Calculated properties

Crystal & Symmetry & Case & Theory & Remark & Result \\
\hline
Ni3P & Cmcm & (001) surface, 9.9 Å film & GGA-PBEsol & - & N(E) within ~0.2 eV of E$_{F}$ 0.610 states/eV per atom \\
intermetallic Pt$_{8}$Pd & I4/mmm & (110) facet, 17.6 Å thick film & GGA-PBEsol & - & N(E) within ~0.2 eV of E$_{F}$ 1.827 states/eV per atom \\
intermetallic V$_{3}$Mo & - & (100)-oriented film, ≈9-Å-thick layer, film plane {100} in the underlying cubic frame & HISS & - & N(E) within ~0.2 eV of E$_{F}$ 0.719 states/eV per atom \\
intermetallic Ru$_{4}$RhPt$_{3}$ & P4mm & (110) facet, 9.5 Å thick film & HISS & - & N(E) within ~0.2 eV of E$_{F}$ 0.718 states/eV per atom \\
Hf2WTiO8 & Immm & (010) surface, 10.0 Å film & HSE06 & - & N(E) within ~0.2 eV of E$_{F}$ 0.107 states/eV per atom; electron spin polarization in an energy window around E$_{F}$ 99.99 %; largest atomic spin magnetic moment 1.167 μB \\
cubic Zr2C & Fd-3m & (001) surface, 7.0 Å film & GGA-PBEsol & - & N(E) within ~0.2 eV of E$_{F}$ 0.752 states/eV per atom \\
YbPdPb & P-62m & (10-10) surface, 6.8 Å film & r²SCAN & doubtful & N(E) within ~0.2 eV of E$_{F}$ 3.752 states/eV per atom \\
L12 PtNi$_{3}$ & - & - & r²SCAN & - & N(E) within ~0.2 eV of E$_{F}$ 1.226 states/eV per atom; average band velocity magnitude at E$_{F}$ 2.991 10⁵ m/s; electron spin polarization in an energy window around E$_{F}$ -74.62 %; largest atomic spin magnetic moment 0.879 μB \\